DFT results

Formula  Space group  Case  Method  Remark  Result
WMo  Cmmm, No. 65  +2% equibiaxial strain in (001), other strain components zero  DFT-PBE  doubtful: the k-mesh, or the interpolation on it, may be too coarse  average DOS within approximately ±0.2 eV of the Fermi level 0.559 states/eV per atom
TaNbAsP  Imm2  -  optB86b-vdW  -  average DOS within approximately ±0.2 eV of the Fermi level 0.174 states/eV per atom; average v_F 3.205 10⁵ m/s
α-Sn  -  -  PBE+SOC  -  average DOS within approximately ±0.2 eV of the Fermi level 0.075 states/eV per atom
Ni4GeSi  P-6m2, No. 187  -  DFT-PBEsol  -  average DOS within approximately ±0.2 eV of the Fermi level 0.575 states/eV per atom
Hf2GeSiTe2  P-4m2  -  DFT-r2SCAN  doubtful: it relaxed to a cell whose proportions differ from the given one's by over 8%  average DOS within approximately ±0.2 eV of the Fermi level 0.220 states/eV per atom
TiNbRu4Al2  R-3m, No. 166  -  DFT-PBE  -  average DOS within approximately ±0.2 eV of the Fermi level 0.563 states/eV per atom
FeNi2  Fd-3m, No. 227  -  DFT-PBE  -  average DOS within approximately ±0.2 eV of the Fermi level 1.276 states/eV per atom; spin polarization near the Fermi level -73.24 %; maximum local spin moment 3.030 μB; relative total energy (Cmmm phase taken as zero) 176.1 meV atom⁻¹
TiNiSi4  F222, No. 22  -  DFT-PBE  -  average DOS within approximately ±0.2 eV of the Fermi level 0.597 states/eV per atom
MgLa2Ni2  P4/mbm, No. 127  -  DFT-PBE  -  average DOS within approximately ±0.2 eV of the Fermi level 0.760 states/eV per atom
MoGaAs  I4mm, No. 107  +1.6% isotropic strain within the (110) plane  DFT (LDA)  -  average DOS within approximately ±0.2 eV of the Fermi level 0.249 states/eV per atom; average v_F 3.645 10⁵ m/s; strain-induced change in total energy 9.457 meV atom⁻¹; mean in-plane stress (negative in compression) 6.113 GPa
HfCo2Si2  I4/mmm, No. 139  -  DFT-r2SCAN  -  average DOS within approximately ±0.2 eV of the Fermi level 0.444 states/eV per atom
GeAs2S2Te2  I-4m2  on the lattice of GeSb2S2Te2  DFT-r2SCAN  doubtful  average DOS within approximately ±0.2 eV of the Fermi level 0.340 states/eV per atom
SnGePb  Imm2, No. 44  -  SCAN  -  average DOS within approximately ±0.2 eV of the Fermi level 0.146 states/eV per atom
Pt3TeSe5  P3m1, No. 156  -  DFT (LDA)  -  average DOS within approximately ±0.2 eV of the Fermi level 0.308 states/eV per atom
MgPbO2I2  Pmm2  -  PBE+D3(BJ)  -  average DOS within approximately ±0.2 eV of the Fermi level 0.465 states/eV per atom
Cu2Ni3Sn2  Cm, No. 8  -  DFT-PBE  -  average DOS within approximately ±0.2 eV of the Fermi level 0.621 states/eV per atom